Compound  Symmetry  System  Theory  Remark  Result  measured
lakargiite (calcium zirconate)  -  -  r²SCAN+rVV10  -  modulus of elasticity in shear 94 GPa; Young modulus 238 GPa  Young's modulus = 180 GPa (ceramic)
monoclinic ordered NiGe₀.₂₅Si₀.₇₅  P2₁/m  P interstitial defect  r2SCAN  with the framework broken  P binding energy (one added atom) -2.26 eV  -
hexagonal Sc₂InTe (101̄0)  P6₃/mmc  -  r2SCAN  -  r2SCAN-calculated energy of nondissociative adsorption of NH₃ -1.14 eV  -
Sr2CuO3  Immm  -  r²SCAN+U  -  modulus of elasticity in shear 61 GPa; Young modulus 154 GPa  -